First-principles data

With r2SCAN+SOC, we obtain for Si$_2$W$_3$ (space group P4/mbm) a density of states within about 0.2 eV of the Fermi level of 0.454 states/eV per atom. Calculations on Co$_2$IrRuSi$_4$ (space group Pmmm) (P = 15 GPa) with GGA-PBEsol yield a density of states within about 0.2 eV of the Fermi level of 0.488 states/eV per atom. With rev-vdW-DF2, we obtain for Ir$_3$Se$_4$ (space group R-3m) a density of states within about 0.2 eV of the Fermi level of 0.783 states/eV per atom. Calculations on CoGeMnRh (space group F-43m) with HSE yield a density of states within about 0.2 eV of the Fermi level of 0.284 states/eV per atom, a spin polarisation near the Fermi level of 27.59 %, a shear modulus (Hill average) of 76.60 GPa, a Young's modulus (Hill average) of 198.4 GPa, an elastic constant C11 of 225.7 GPa and an elastic constant C12 of 128.8 GPa.